RPBE//rev-vdW-DF2 predicts that CCHCH(O)CCC* → CCCCHO* + CHC* on Mo(110) has a forward barrier Ea,fwd, referenced to the adsorbed reactant of 0.40 eV.